Calculated properties

| Compound | Space group | Method | Result |
|---|---|---|---|
| Cu2MnTi3(PO4)6 | P1 | r²SCAN+U | minimum phosphorus–oxygen bond distance d_min 1.49 Å; minimum titanium–oxygen bond distance d_min 1.87 Å; minimum manganese–oxygen bond distance d_min 1.89 Å; minimum copper–oxygen bond distance d_min 2.02 Å |
| Eu(SH)I | P63mc | r²SCAN+rVV10 | minimum hydrogen–sulfur bond distance d_min 1.34 Å; minimum europium–sulfur bond distance d_min 2.90 Å; minimum hydrogen–iodine bond distance d_min 3.12 Å |